Calculated properties

DFT-r2SCAN predicts that monoclinic MnNi5Pt6 (P2/m, No. 10) (remark: doubtful: it includes the strain energy of another functional's geometry) has a ΔH_f of -0.22 eV/atom.
PET-OMat-S (machine-learned potential) gives tetragonal GaPd4Y5 (P4/mmm, No. 123) a ΔH_f of -0.83 eV/atom.
mBEEF gives monoclinic NbPd8Ti2 (C2/m, No. 12) (remark: doubtful: it includes the strain energy of another functional's geometry) a ΔH_f of -0.60 eV/atom.
PET-OMAD-S (machine-learned potential) predicts that monoclinic S5Sc6Si (C2/m, No. 12) has a ΔH_f of -1.84 eV/atom.